{"formula": "the reaction SiH3Cl* → SiH2Cl* + H* on Ru/Si-terminated CsCl-type RuSi(110) precovered with 3.1 PF3 per nm²", "case": "0.97 nm² cell", "xc": "harmonic transition-state theory on optB88-vdW//rev-vdW-DF2", "remark": "the same calculation in rev-vdW-DF2 missed its lab check on clean surfaces' barriers", "base-10 logarithm of the per-site reverse rate constant in s⁻¹ at 300 °C and unit coverages": 9.3, "log10 of the unblocked reaction probability per gas-surface encounter at 300 °C (no blocking by the layer)": 0.0}
{"formula": "MgO", "sg": "Fm-3m", "case": "vacancy of Mg, net spin 2 μB at charge 0 and 1 μB at charge -1", "xc": "r2SCAN", "remark": "less sure for a partly filled level; from an extrapolated curve; such barriers missed their lab check, and real ones can be far lower", "classical hole capture barrier at charge -1 from the configuration coordinate diagram [eV]": 0.02, "Marcus barrier for hole capture in charge state -1 [eV]": 0.02}
{"formula": "2H-stacked WSe2 (P63/mmc) in which silicon substitutes for 2.08% of the selenium atoms (impurity density 6.7×10²⁰ cm⁻³)", "case": "layered bulk crystal, periodic neutral dopants, pristine r2SCAN+rVV10 cell, no SOC", "xc": "HSE06 on r2SCAN+rVV10 geometries", "remark": "not checked against measurements; one dopant per cell can't show mixed charge states", "free-carrier-to-dopant ratio n_free/N_dop (carriers in host bands)": 0.00}
{"formula": "rearranged form of bare β-Si3N4(0001)", "case": "one impact of a neutral 5 eV Cl atom, incident along the normal, aimed at a point 0.1 Å from the highest Si atom, on a line that passes 0.10 Å from Si 0.6 Å below the top and 1.66 Å from N at the top, slab at 0 K", "xc": "r2SCAN molecular dynamics", "remark": "one trajectory, not a mean", "kinetic energy of the remaining atoms at the end of the simulation (251 fs) [eV]": 1.51, "rise in the system's potential energy when the run ends at 251 fs [eV]": 0.29, "heat carried away to the surrounding material via damping during the entire 251 fs simulation [eV]": 3.27}
{"formula": "wurtzite AlN", "sg": "P63mc", "case": "Li on Al's site next to O on N's site, charge +1, spin 1, about Cs symmetry, nucleus: Li with 1 O at 1.94 Å and 3 N at 1.98 to 2.17 Å, part of the defect, 2.17 Å from the atom with the most spin", "xc": "DD-PBE0 on HSE06 geometries", "⁷Li Fermi contact coupling A_iso [MHz]": -1.33, "dipolar HFCC A_dip of ⁷Li (A∥ = A_iso + 2A_dip) [MHz]": -1.71, "e²qQ/h for ⁷Li [MHz]": 0.22, "∫(ρ↑ − ρ↓) dV over the atom's Voronoi cell [electrons]": 0.079}
{"formula": "acetylacetone (enol) adsorbed on bare TaC(100)", "case": "coverage 0.78 per nm², intact", "xc": "r2SCAN+rVV10", "closest bonding distance of adsorbate C to surface Ta [Å]": 2.35, "closest bonding distance of adsorbate O to surface Ta [Å]": 2.07, "largest Δr(C–O) upon adsorption [Å]": 0.208, "largest C-C bond length change, adsorbed minus free molecule [Å]": 0.115, "largest Δr(O–H) upon adsorption [Å]": -0.052}
{"formula": "H at the coincidence interface of Ir(111) with β-Si3N4(0001)", "case": "one solute atom per 1.60 nm², matched at 25:3 surface cells, rotated by 30°, Si3N4 strained by 3.2% and 3.2%", "xc": "r2SCAN", "remark": "not checked against measurements; an idealized interface, with no sites tried inside the Si3N4", "segregation energy at the most stable site, relative to an interstitial site in bulk Ir (negative = favorable segregation) [eV]": -2.00}
{"formula": "zinc-blende SiC", "case": "Au_Si, 3C polytype, charge +2, spin 1/2, about C3v symmetry, nucleus: Si with 4 C at 1.88 to 1.89 Å, 3.43 Å from the atom with the most spin, mean of 3 alike", "xc": "HSE06", "∫(ρ↑ − ρ↓) dV over the atom's Voronoi cell [electrons]": -0.001, "integrated p spin density inside the atomic PAW sphere [electrons]": -0.001}
{"formula": "reaction ScCp2* → Sc(cyclo[CCHCHCHCH])(Cp)* + H* on Sc/Si-terminated ScSi(010) (axes c < a < b)", "xc": "optB88-vdW//rev-vdW-DF2", "remark": "this method puts whole depositions too far uphill", "reaction energy for separately adsorbed reactants and products [eV]": -0.33}
{"formula": "InP", "sg": "F-43m, #216", "case": "knocked-on indium atom, E_PKA = 17.2 eV, one run, T = 0 K, 144 atoms, CN = 4 (P), initial velocity along [-1 -0.72 0.65], 11° off the PKA→bonded neighbor vector, impact parameter b = 0.5 Å to P 2.5 Å ahead", "xc": "r2SCAN", "remark": "not checked against measurements", "trajectory maximum of E_pot − E_pot(perfect crystal) [eV]": 14.00}
{"formula": "amorphous InGaZnO4 generated with a cooling rate of 3 K/ps", "case": "O atom (bonded to 1 In and 3 Zn at 1.89 to 2.21 Å), quenched structure 6, no defects", "xc": "r2SCAN", "remark": "such values missed their lab check; a learned potential made the glass", "¹⁷O NMR quadrupolar coupling parameter C_Q [MHz]": -1.66, "ηQ": 0.46}
{"formula": "non-crystalline In–Ga–Zn oxide with [In]:[Ga]:[Zn] = 3:1:1", "case": "Zn atom (bonded to 4 O at 1.89 to 2.09 Å), quenched structure 7, no defects", "xc": "r2SCAN", "remark": "such values missed their lab check; a learned potential made the glass", "zinc-67 quadrupolar coupling C_Q [MHz]": 26.6, "ηQ": 0.83}
{"formula": "uncovered (111) face of palladium", "case": "O atom (bonded to H and C) of intact adsorbed HCOOH, at a coverage of 0.95/nm²", "xc": "RPBE ΔSCF on r2SCAN+rVV10 geometries", "remark": "not checked against measurements", "O 1s CLS with the bare substrate's work function added, vs. gaseous HCOOH (O site bonded to H and C) [eV]": -2.53}
{"formula": "Ag at the (11-24)[1-100] symmetric tilt grain boundary in hcp Ru", "case": "substituting for Ru 1.2 Å from the boundary plane, one solute atom per 0.65 nm²", "xc": "r2SCAN", "remark": "this method missed its lab check", "segregation energy relative to a substitutional site in bulk Ru (negative = favorable segregation) [eV]": -0.21}
{"formula": "α-SnO", "case": "(F_O–H_i) defect complex, charge 0, atom: F with 2 Sn at 2.15 Å and 2 O at 2.78 Å, part of the defect", "xc": "r2SCAN ΔSCF", "remark": "such values missed their lab check, which had only other elements", "ΔEB(F 1s) relative to F_O (q = +1) [eV]": -0.90, "F 1s initial-state CLS vs. F_O (q = +1) [eV]": -1.11, "core-hole screening contribution to the F 1s binding-energy shift with respect to substitutional F_O with charge +1 [eV]": 0.21}
{"formula": "vacant O site near the boundary between non-crystalline HfO2 and non-crystalline SiO2", "case": "0.6 Å into the amorphous HfO2 from interface 2, total charge +2, reaction: H in the O vacancy + H on a nearby anion → the vacancy + H2", "xc": "r2SCAN", "remark": "one path at one site in one model; may include a change elsewhere in the stack; an end point may not be fully relaxed; the reactants have a lower arrangement; the products have a lower arrangement; only H's modes are counted; not checked against measurements", "zero-point energy of the transition state minus that of the reactant state, with hydrogen [eV]": -0.151, "ΔE_ZPE‡ (forward, D) [eV]": -0.107, "zero-point shift of the backward barrier, protium [eV]": -0.016, "ZPE(transition state) − ZPE(final state) for deuterium [eV]": -0.011, "zero-point energy correction to the reaction energy, with hydrogen [eV]": -0.135, "change in reaction energy due to zero-point energy, deuterated [eV]": -0.095}
{"formula": "wurtzite GaN with Ca on 18.8% of the cation sites and compensating vacancies on 6.25% of the N sites", "case": "stress-free, one quasi-random Ga39Ca9N45 cell, single domain", "xc": "LDA", "remark": "not checked against measurements; the gap is narrow, which makes responses unsure", "C11 [GPa]": 236, "C12 [GPa]": 107, "C13 [GPa]": 87, "C33 [GPa]": 240, "C44 [GPa]": 63}
{"formula": "interstitial H in amorphous In-Sn-Zn oxide (In:Sn:Zn = 4:1:1)", "case": "150-atom sample no. 2", "xc": "HSE06 (relaxed in HSE06) + transition-state theory with r2SCAN prefactors", "remark": "a learned potential made the glass; the activation energy is too high, to judge by measurements on In-Ga-Zn oxides", "defect diffusivity at 100 °C in charge state +1, as log10(D in cm²/s)": -16.7, "defect diffusivity at 200 °C in charge state +1, as log10(D in cm²/s)": -13.4, "defect diffusivity at 300 °C in charge state +1, as log10(D in cm²/s)": -11.3, "defect diffusivity at 400 °C in charge state +1, as log10(D in cm²/s)": -9.9}
{"formula": "(Mg, Sb) co-doped rutile TiO2 with 2 Mg and 4 Sb on Ti sites in 12 formula units", "case": "lowest arrangement found, stress-free, space group Pmmn, the ideal rutile cell's axes a ≤ b", "xc": "PBEsol on r2SCAN+rVV10 geometries", "remark": "not checked against measurements", "a-axis Born effective charge averaged over the Ti atoms [e]": 5.28, "avg. Ti Born effective charge (BEC, bb component) [e]": 5.28, "mean titanium Born dynamical charge along c [e]": 6.04, "a-axis Born effective charge averaged over the Sb atoms [e]": 5.46, "avg. Sb Born effective charge (BEC, bb component) [e]": 5.46, "mean antimony Born dynamical charge along c [e]": 5.06}
{"formula": "Ir_3 on Cl-terminated Si(100)-(2×1), one Cl per dimer atom", "case": "most stable structure found, including reactions with the surface", "xc": "r2SCAN+rVV10", "remark": "this method missed its lab check; may include a change of the surface itself; an atom lies within the surface; the lowest form lies wholly beneath the top layer; it reacts with the surface, and a lower structure may well be missing", "energy per atom relative to the bulk metal [eV]": 0.77}
{"formula": "non-crystalline In–Ga–Zn oxide with [In]:[Ga]:[Zn] = 2:3:1", "case": "O atom (bonded to 2 In and 1 Ga; 2.79 Å from the defect) at interstitial H (charge +1; as a hydroxyl; nearest metals Ga at 2.4 Å, Ga at 2.5 Å, Ga at 2.9 Å, Ga at 2.9 Å and In at 3.4 Å)", "xc": "LAK on r2SCAN geometries", "remark": "such values missed their lab check; a learned potential made the glass", "¹⁷O NMR quadrupolar coupling parameter C_Q [MHz]": 4.19}
{"formula": "diffusion of subsurface H toward the Cu(100) surface", "case": "H coverage 15.4 atoms/nm² (9 per cell), most weakly bound atom moving from its most stable subsurface site (depth ≤ 2.15 Å) to its most stable surface site, the rest staying adsorbed", "xc": "BEEF-vdW on rescaled rev-vdW-DF2 geometries", "remark": "not checked against measurements; a host atom moved far off its site; metastable, as a structure with another adatom moved lies lower; the saddle leads to a state with another adatom moved", "overall energy barrier without zero-point correction [eV]": 0.41}
{"formula": "neutral aqueous hydrolysis of SiF3–NHCH3 (a cluster mimicking SiCN) at the Si–N bond", "case": "in neat water with 3 additional explicit waters, associative route", "xc": "LC-ωPBE-D3(BJ)/SMD//B3LYP-D4", "remark": "this method missed its lab check; in ωB97M-V/SMD it lies below a neighboring minimum, so is no barrier from that side", "ΔG‡(TS1) vs. separated reactants (Si–O formation, 25 °C) [kJ mol⁻¹]": 26.5, "G(TS3, 2 H transfers) − ΣG(isolated reactants) at 25 °C [kJ mol⁻¹]": 10.8}
{"formula": "non-crystalline In–Ga–Zn oxide with [In]:[Ga]:[Zn] = 3:1:2", "case": "O atom (neighbours Ga at 1.90 Å (which has 4 O), Zn at 1.98 Å (4 O), In at 2.13 Å (5 O); 1.72 Å from the defect) at an O vacancy (charge +2; the missing O was bonded to 3 In and 1 Ga; nearest metals Ga at 2.2 Å, In at 2.3 Å, In at 2.4 Å, In at 2.5 Å and Zn at 3.2 Å), broadening of 1 eV, energy axis shifted so the ZnO peak matches experiment", "xc": "r2SCAN with a full core hole", "remark": "such values missed their lab check; a learned potential made the glass", "photon energy at which the O K-edge absorption cross section first reaches 0.25 Mb [eV]": 532.18, "O K-edge XAS centroid (528–548 eV) [eV]": 538.14, "O K-edge XANES peak energy (peak 1 of 4) [eV]": 534.8, "photon energy of O K-edge absorption peak 2 of 4 [eV]": 537.9, "photon energy at the 3rd of 4 O K-edge absorption maxima [eV]": 540.0, "E_peak (O K-edge XAS, peak 4 of 4) [eV]": 544.1}
{"formula": "monolayer MoTe2 with an adsorbed Fe_6 cluster", "case": "lowest-energy structure found, unreacted with the surface", "xc": "PBEsol", "remark": "the same calculation in r2SCAN+rVV10 missed its lab check; an atom lies within the surface; includes the cost of raising sunken adatoms to the surface; a larger cell may hold a lower, longer shape", "per-atom dissociation energy of the supported cluster into isolated adatoms [eV]": -0.70, "energy to remove one atom from the cluster as an isolated adatom [eV]": 0.02}
{"formula": "exchange reaction RhCl(CO)2(g) + Ga(CH3)3(g) → Rh(CH3)(CO)2(g) + Ga(CH3)2Cl(g)", "xc": "collision-limit rate theory on PW6B95-D3(BJ)//ωB97X-D3(BJ)", "remark": "not checked against measurements; no saddle was found, and the real rate may be far lower; the pair may be trapped as a complex", "upper-bound log₁₀[k∞(100 °C)/(cm³ molec⁻¹ s⁻¹)]": -9.6, "upper-bound log₁₀[k∞(200 °C)/(cm³ molec⁻¹ s⁻¹)]": -9.5, "upper-bound log₁₀[k∞(300 °C)/(cm³ molec⁻¹ s⁻¹)]": -9.5, "upper-bound log₁₀[k∞(400 °C)/(cm³ molec⁻¹ s⁻¹)]": -9.5}
{"formula": "rock salt AlN with C on 2.08% of the anion sites and O on 2.08% of the anion sites", "case": "no external stress, supercell composition Al48CN46O", "xc": "r2SCAN", "remark": "not checked against measurements", "cell length a [Å]": 4.044}
{"formula": "bare, unpassivated (001) surface of the monoclinic polymorph of HfO2", "case": "surface O atom (bonded to Hf, and to N of the adsorbate; 0.4 Å above the adsorbate-free surface's top heavy atom; one of 2 alike) beside reacted NF3 (split into N (on O) and 3 × F (on Hf)), at a coverage of 0.95/nm²", "xc": "r2SCAN on r2SCAN+rVV10 geometries", "remark": "the surface is metastable, as it has a lower form; other products may be lower; less sure, as electrons probably drifted into a level that the hole pulls down", "Bader charge on O in the core-hole state, including the charge of the hole [e]": -0.47}
{"formula": "In_Hf near the a-HfO2/a-In3GaZn2O8 interface", "case": "1.2 Å deep into the amorphous HfO2 from interface 1, 6-fold coordinated by O, Fermi level at a-In3GaZn2O8 VBM, tetragonal In and hcp Hf as references", "xc": "HSE06", "remark": "one site in one model; a hybrid's energy for a metal is a doubtful reference; not checked against measurements", "E^f (q = 0) [eV]": 8.23, "E^f (q = -1) [eV]": 7.97}
{"formula": "polar o-phase (Pca21) Hf0.5Zr0.5O2 (111) layer between two grounded Pt (111) contacts", "case": "6 cation planes thick, ordered alloy, fcc Pt strained to fit the film, abrupt single-domain model, polarization counted from cubic fluorite, polarized from bottom to top, with one O vacancy just under cation plane 6 from the bottom (by its place in the cubic fluorite), on a site that is threefold in the bulk, one per 45 Å², neutral cell", "xc": "PBEsol on r2SCAN+rVV10 geometries", "remark": "not checked against measurements; an electrode reconstructed; the vacancy moved to another sort of site, and these values are for that one", "uncorrected vacancy formation energy referenced to O2 at 0 K [eV]": 2.60}
{"formula": "clean TiN(100) surface", "case": "ordered monolayer of the carboxylic acid C7H5F9O2 (R-COOH → RCOO* + ½ H2, R = 1H,1H,2H,2H-perfluorohexyl)", "xc": "BEEF-vdW on rev-vdW-DF2 geometries", "remark": "this kind of calculation missed its lab check", "surface density that minimises the energy per adsorbed molecule (2.8, 3.2 and 3.74 compared) [molecules/nm²]": 3.74}
{"formula": "interstitially incorporated O2 molecule in amorphous indium-gallium oxide (In:Ga molar ratio of 1:5)", "case": "at a void-edge site hosting molecular O2 (S = 1) at q = 0, neither O coordinated to a metal", "xc": "HISS", "remark": "a learned potential made the glass; not checked against measurements, and a related check on crystals missed; one site in one model", "U_eff [eV]": 0.68}